Li2InSbI6 in R-3 by r2SCAN+rVV10 → n(In 5s) per atom summed over filled states 1.9, centroid of the occupied In 5s PDOS (E_VBM = 0) -3.26 eV, n(In 5p) per atom summed over filled states 1.0, n(Sb 5s) per atom summed over filled states 2.0, centroid of the occupied Sb 5s PDOS (E_VBM = 0) -8.98 eV, n(Sb 5p) per atom summed over filled states 2.4